Computed values

compound	space group	theory	result
CaScSi2	Amm2, No. 38	DFT-r2SCAN	bare conduction-electron plasma energy Ep 3.19 eV; lowest unscreened intraband plasma energy over electric-field directions 1.48 eV; lowest plasmon energy ħω_pl 14.44 eV; solar absorptance of an opaque sample 55 %; visible light transmittance of a 10 nm film 32 %; width of the hyperbolic frequency range 0.00 eV
RbSrPuBr6	P-31c, No. 163	r2SCAN+rVV10	separation of the two highest valence bands in the VBM spin channel 0.00 eV; energy distance to the opposite-spin VBM 1.85 eV
Yb3H8	P-31m, No. 162	DFT-r2SCAN	bulk resistivity times mean free path along the axis where the product is largest 97.9 ×10⁻¹⁶ Ω m²; spin polarization of the current 0.0 %
Ra2UPuO6	Fm-3m, No. 225	r2SCAN+U	magnetic moment per atom 0.6 μB per atom